* paracostibite cobalt antimony sulfide: DFT-r2SCAN mean on-site interatomic force constant (IFC) for Co 209 N/m, mean on-site interatomic force constant (IFC) for Sb 186 N/m, mean on-site interatomic force constant (IFC) for S 181 N/m